Computed values

ordered In0.75Ga0.25Sb (Pm-3m, no. 221); SevenNet-0 (machine-learned potential); polycrystalline shear modulus in the Voigt-Reuss-Hill approximation 17.82 GPa; E_Hill 47.53 GPa; highest phonon frequency at q = 0 for the cell used in the calculation 111.3 cm-1; polycrystalline Poisson's ratio ν (Hill average) 0.334; longitudinal sound speed in the polycrystalline material 3.267 km s⁻¹; transverse wave speed cT in a polycrystalline solid 1.631 km s⁻¹
VNiPtSi3 (I212121, no. 24); PET-OMat-S (machine-learned potential); polycrystalline shear modulus in the Voigt-Reuss-Hill approximation 46.66 GPa; E_Hill 127.3 GPa; highest phonon frequency at q = 0 for the cell used in the calculation 380.1 cm-1; VNi2Si3–VPt2Si3 mixing energy (P-4m2 endmembers as reference) 8.279 meV atom⁻¹; polycrystalline Poisson's ratio ν (Hill average) 0.365; longitudinal sound speed in the polycrystalline material 5.508 km s⁻¹